adsorbate-free m-HfO2(-111), etch step CHF3(g) → CF2 (near the surface, with no covalent bond to it) + F (on 1 Hf) + H (on 1 O) (CHF3 breaking its C-F bond), simulation cell with a 1.31 nm² cross-section parallel to the surface
functional: r2SCAN+rVV10
F-C distance at the transition state (a bond that the reaction breaks): 1.81 Å
lower bound on the transition state's imaginary frequency: 499 cm-1